4H-SiC in P63mc, Cl on C's site next to a vacancy of Si, 4H polytype, charge +1, spin 1, on the hexagonal site of Si and the quasi-cubic site of C, about Cs symmetry, nucleus: C with 3 Si at 1.82 to 1.83 Å, 3.33 Å from the atom with the most spin; r²SCAN on HSE06 geometries (remark: in a test radical the isotropic part was over 25% off the all-electron value); ¹³C Fermi contact term a 66.1 MHz; dipolar ¹³C hyperfine coupling constant T (A∥ = a$_{iso}$ + 2T) 19.4 MHz
cubic diamond (C), Al on a lattice site, charge +1, spin 1, about C3v symmetry, nucleus: C with 3 C at 1.49 to 1.50 Å and 1 Al at 1.81 Å, with the most spin, mean of 3 alike; HSE (remark: probably depends on the cell's size); ¹³C Fermi contact term a 14.5 MHz; dipolar ¹³C hyperfine coupling constant T (A∥ = a$_{iso}$ + 2T) 15.3 MHz; net unpaired spin inside the atomic Voronoi polyhedron 0.246 electrons; s contribution to the site's PAW-sphere spin magnetisation 0.009 electrons; PAW-sphere p spin population of the atom 0.167 electrons